First-principles data

According to r2SCAN+U+rVV10, CrC3O6 (space group P-1) has a density of 2.93 g/cm^3 and a ΔE vs. competing phases of 50 meV per atom.

According to DFT-r2SCAN, CuGa3O6 (space group Pmna) has a volume per atom of 10.8 Å³/atom.

According to DFT-r2SCAN, Pd8Te (space group I4/mmm) has a volume per atom of 15.6 Å³/atom.

At the PET-MAD, harmonic, on a structure that the potential relaxed and DFT didn't level, LaSc2N3 (space group P21/m) shows a lowest Γ-point optical phonon frequency from a machine-learned potential (negative if imaginary) of 25 cm^-1, an ω_max(Γ) (MLIP, no LO-TO splitting) of 629 cm^-1, a minimum phonon frequency over cell-doubling q-points with a machine-learned interatomic potential (negative values denote imaginary frequencies) of 15 cm^-1, a largest imaginary phonon frequency from a machine-learning potential (given as negative, 0 if none) of 0 cm^-1, a phonon ω_max (MLIP) of 660 cm^-1 and a first moment of the normalised phonon DOS from a machine-learned potential of 330 cm^-1.